{"formula": "ordered In0.5Al0.5P0.75Sb0.25", "sg": "R3m", "xc": "HSE06 hybrid DFT", "lowest optical phonon at the zone centre (negative if imaginary) [cm⁻¹]": 45.92}
{"formula": "Cr2 Ti1", "sg": "Fd-3m", "case": "(001) plane strained biaxially by -3%", "xc": "DFT (PBEsol)", "lowest optical phonon at the zone centre (negative if imaginary) [cm⁻¹]": 230.0}
{"formula": "Ru1 Ti1 V2", "sg": "F-43m", "case": "pressurized to 9 GPa", "xc": "DFT (PBEsol)", "lowest optical phonon at the zone centre (negative if imaginary) [cm⁻¹]": 238.2}
{"formula": "FeSi", "sg": "Pm-3m", "case": "+2% biaxial strain in the (110) plane, other dimensions held", "xc": "HSE12s", "lowest optical phonon at the zone centre (negative if imaginary) [cm⁻¹]": 270.1}
{"formula": "Al1 Mn1 Os1", "sg": "P4/nmm", "case": "[100] axis strained uniaxially by +2%", "xc": "PET-OMat-S (machine-learned potential)", "lowest optical phonon at the zone centre (negative if imaginary) [cm⁻¹]": 114.1}
{"formula": "Nb1 O3 Rb1", "sg": "R3m", "xc": "HSE06 hybrid DFT", "lowest optical phonon at the zone centre (negative if imaginary) [cm⁻¹]": 161.7}
{"formula": "Pt2SSe", "sg": "P-4m2", "case": "-2% uniaxial strain along [110]", "xc": "SG4", "lowest optical phonon at the zone centre (negative if imaginary) [cm⁻¹]": 95.72}
{"formula": "CaInN", "sg": "P4/nmm", "case": "on the lattice of SrInN", "xc": "DFT (PBEsol)", "lowest optical phonon at the zone centre (negative if imaginary) [cm⁻¹]": 80.30}
{"formula": "Ir2 Rh1 Ta3 Zr6", "sg": "Cmmm", "case": "(100) plane strained biaxially by +2.25%", "xc": "DFT (PBEsol)", "lowest optical phonon at the zone centre (negative if imaginary) [cm⁻¹]": 44.24}
{"formula": "ordered Ba0.5Sr1.5CoPdN", "sg": "Fmmm", "case": "(010) plane strained biaxially by +1%", "xc": "PET-MAD-S 1.6 (machine-learned potential)", "lowest optical phonon at the zone centre (negative if imaginary) [cm⁻¹]": -43.91}
{"formula": "Mg2CuGaSe4", "sg": "I-42m", "case": "+2.4% uniaxial strain along [110]", "xc": "r2SCAN meta-GGA", "lowest optical phonon at the zone centre (negative if imaginary) [cm⁻¹]": 66.05, "mean electronic relative permittivity": 6.148, "long-wavelength refractive index (mean over directions)": 2.479}
{"formula": "BAl4As4Sb", "sg": "I-4m2", "xc": "DFT (PBEsol)", "lowest optical phonon at the zone centre (negative if imaginary) [cm⁻¹]": 52.54}